DFT-PBE gives O9Pb3Ti2Zr in No. 99 (+1.6% uniaxial strain along [001]) an orientationally averaged effective hole mass (harmonic average) of 0.648 m₀, a strain energy of 0.214 meV/atom and a uniaxial stress σ (positive in tension) of 0.295 GPa.

DFT-PBEsol gives AlN2Y in No. 156 an orientationally averaged effective hole mass (harmonic average) of 1.918 m₀, a G_VRH of 42.49 GPa, an E_VRH of 115.6 GPa, an elastic modulus C11 of 199.9 GPa and an elastic modulus C12 of 92.66 GPa.

r2SCAN+D4 gives GaInS2 in No. 160 (+2% biaxial strain in the (0001) plane, other dimensions held) an orientationally averaged effective hole mass (harmonic average) of 0.342 m₀.

r2SCAN+rVV10 predicts that BiGe2SbTe5 in No. 160 (remark: doubtful: the gap is so narrow that the bands may be inverted) has an orientationally averaged effective hole mass (harmonic average) of 0.610 m₀.

PBEsol+D3 gives Al3Ga2Sb5 in No. 8 an orientationally averaged effective hole mass (harmonic average) of 0.095 m₀.

optB88-vdW predicts that Mo4S3Se4Te in No. 156 (remark: doubtful: the gap is so narrow that the bands may be inverted) has an orientationally averaged effective hole mass (harmonic average) of 1.334 m₀.

PBE+D3(BJ) predicts that Al2AsInP2 in No. 156 (+3.38% shear strain between [1-100] and [11-20]) has an orientationally averaged effective hole mass (harmonic average) of 0.214 m₀.

RPBE predicts that GaInN2 in No. 8 (-1.5% uniaxial strain along [100]) has an orientationally averaged effective hole mass (harmonic average) of 0.154 m₀.

revPBE predicts that YTaO4 in P21 has an orientationally averaged effective hole mass (harmonic average) of 1.880 m₀.

DFT-PBE gives tetragonal InTe2Tl (+1.5% shear strain between [100] and [001]) an orientationally averaged effective hole mass (harmonic average) of 0.438 m₀, a strain energy of 0.255 meV/atom and a shear stress of 0.160 GPa.

DFT-r2SCAN predicts that BaCaO6Ti2 in No. 123 (-1.6% uniaxial strain along [110]) (remark: doubtful) has an orientationally averaged effective hole mass (harmonic average) of 1.252 m₀.

PBE+D3 predicts that Na3SbSeS3 in R3m (-1.5% biaxial strain in the (0001) plane) has an orientationally averaged effective hole mass (harmonic average) of 0.935 m₀.